Task: estimate the HSE06 on r²SCAN geometries result for an O atom (neighbours Ga at 1.84 Å (which has 4 O), Zn at 1.92 Å (4 O), In at 2.33 Å (4 O); 3.23 Å from the defect) at an O vacancy (charge +1; the missing O was bonded to 1 In, 1 Ga and 2 Zn; nearest metals In at 1.9 Å, Zn at 2.3 Å, Zn at 2.4 Å, Ga at 2.7 Å and Zn at 3.6 Å) in underdense amorphous InGaZnO4 of density 5.24 g/cm³ (remark: not checked against measurements; a learned potential made the glass; this form is never the stable one in HSE06).
Answer: one-third of the trace of the ¹⁷O hyperfine tensor -61.4 MHz, principal value of A(¹⁷O) with the smallest magnitude -48.7 MHz, ¹⁷O hyperfine tensor eigenvalue of second-largest magnitude -48.9 MHz and largest-magnitude principal value of the ¹⁷O hyperfine tensor -86.7 MHz